DFT results

monoclinic HfO2, N incorporated on the O sublattice (N(O)), threefold O site, charge +4, 1 unpaired electron, N relaxed off the site, like an interstitial beside a vacancy, no free-carrier scattering, averaged over directions / PBEsol (partly with r²SCAN force constants) + T-matrix and Boltzmann transport (remark: the same calculation in r2SCAN missed its lab check on dopants that give free carriers; the defect's scattering is probably a little low; leaves out scattering by the defect's spin or reorientation; the host's anharmonic force constants fit less well than usual) / defect density threshold for 10% suppression of κ_ph at room temperature: 2.5e+19 cm^-3 / defect density threshold for 50% suppression of κ_ph at room temperature: 3.7e+20 cm^-3